HSE06 run on wadeite-type SnRb2Si3O9 finished: total magnetic moment per atom = 0.0 μB per atom